Calculated properties

Crystal, Case, Theory, Remark, Gibbs energy of reaction at 25 °C [kJ/mol]
transformation of CH3C(O)OOH plus Ge(GeH3)2(OGeH3)2 into CH3COOH plus Ge(GeH3)(OGeH3)3 under aqueous conditions, "purely implicit solvation in pure water, undissociated molecules at 1 M", r2SCAN-D4/SMD//B3LYP-D4, checked against only a few measurements, -365.3